First-principles data

Formula  Space group  Case  Theory  Result
Cs7TlMg4CoMn3(CN)24  R3m  -  r2SCAN meta-GGA  crystal density 3.03 g/cm3; formation energy with respect to competing phases 74 meV per atom; cohesive energy 5.42 eV/atom; D(E_F) 0.23 per eV per atom
CaHgPoTe  R3m  spin-restricted  r2SCAN+rVV10  crystal density 7.58 g/cm3; cohesive energy 2.73 eV/atom; D(E_F) 0.095 per eV per atom
ScTi3N5  Pbam  -  r2SCAN meta-GGA  crystal density 4.66 g/cm3; cohesive energy 6.42 eV/atom
Sn2MoO4  P21/c  -  HSE06+D3  crystal density 6.32 g/cm3
PtGeO3  P21/c  -  r2SCAN meta-GGA  crystal density 10.03 g/cm3; formation energy with respect to competing phases 65 meV per atom; cohesive energy 4.84 eV/atom; D(E_F) 0.20 per eV per atom
Li4MgZnO4  I-42m  -  r2SCAN meta-GGA  crystal density 3.19 g/cm3; cohesive energy 4.09 eV/atom
Cd3Be2O5  Pm  -  r2SCAN meta-GGA  crystal density 6.73 g/cm3; formation energy with respect to competing phases 48 meV per atom; cohesive energy 4.40 eV/atom
MgRu2Te5  Pmn21  -  r2SCAN+rVV10  crystal density 7.30 g/cm3; formation energy with respect to competing phases 57 meV per atom; cohesive energy 3.98 eV/atom
CrNbN  P4/nmm  -  r2SCAN meta-GGA  crystal density 7.78 g/cm3; formation energy with respect to competing phases 70 meV per atom; cohesive energy 5.73 eV/atom; D(E_F) 0.41 per eV per atom
MgGaAt5  P-3m1  -  r2SCAN+rVV10  crystal density 5.65 g/cm3; formation energy with respect to competing phases 204 meV per atom; D(E_F) 0.27 per eV per atom
MnFeHfN3  Pc  -  r2SCAN meta-GGA  crystal density 7.77 g/cm3; formation energy with respect to competing phases 27 meV per atom; cohesive energy 5.70 eV/atom
Ti3Mn2Si3  P63/mcm  -  r2SCAN meta-GGA  crystal density 5.14 g/cm3; formation energy with respect to competing phases 44 meV per atom; cohesive energy 4.97 eV/atom; D(E_F) 0.58 per eV per atom
HoFe4Al8  I4/mmm  -  r2SCAN meta-GGA  crystal density 5.32 g/cm3; formation energy with respect to competing phases -28 meV per atom; D(E_F) 0.47 per eV per atom
CuHgPCl  P2/m  -  r2SCAN+rVV10  crystal density 6.61 g/cm3; formation energy with respect to competing phases 52 meV per atom; cohesive energy 2.82 eV/atom
Ba3Mo2As4  Cm  -  r2SCAN meta-GGA  crystal density 5.71 g/cm3; formation energy with respect to competing phases 38 meV per atom; cohesive energy 4.14 eV/atom; D(E_F) 0.33 per eV per atom
Sc2Si5Sb3  P3m1  spin-restricted  r2SCAN+rVV10  crystal density 4.19 g/cm3; cohesive energy 4.42 eV/atom; D(E_F) 0.15 per eV per atom
GaSnTaS5  P3m1  -  r2SCAN+rVV10  crystal density 5.33 g/cm3; cohesive energy 4.56 eV/atom; D(E_F) 0.147 per eV per atom
InHf3N5  C2/m  -  r2SCAN meta-GGA  crystal density 10.15 g/cm3; formation energy with respect to competing phases 167 meV per atom; cohesive energy 6.36 eV/atom
YSn2S3Cl  Cm  -  r2SCAN+rVV10  crystal density 4.14 g/cm3; formation energy with respect to competing phases 74 meV per atom; cohesive energy 4.44 eV/atom
MnFe6Si  Cmmm  -  r2SCAN meta-GGA  crystal density 7.47 g/cm3; formation energy with respect to competing phases 84 meV per atom; cohesive energy 4.54 eV/atom; D(E_F) 0.53 per eV per atom
SrTa3O4  C2/m  -  r2SCAN meta-GGA  crystal density 9.71 g/cm3; formation energy with respect to competing phases 84 meV per atom; cohesive energy 7.12 eV/atom; D(E_F) 0.24 per eV per atom
B3AsP2  Imm2  -  r2SCAN+rVV10  crystal density 3.83 g/cm3; formation energy with respect to competing phases 10 meV per atom; cohesive energy 5.21 eV/atom
BiCuVO6  P-1  -  r2SCAN+rVV10  crystal density 5.77 g/cm3; cohesive energy 4.63 eV/atom
Cr2CN  C2/m  -  r2SCAN meta-GGA  crystal density 6.08 g/cm3; cohesive energy 5.13 eV/atom; D(E_F) 0.647 per eV per atom